ordered PbSe₀.₅S₁.₅ (Cmmm, orthorhombic) by HSE -> ΔE_f -0.31 eV atom⁻¹
ZnLu₂Ge₂ (Immm, orthorhombic) by GGA-PBEsol -> ΔE_f -0.64 eV atom⁻¹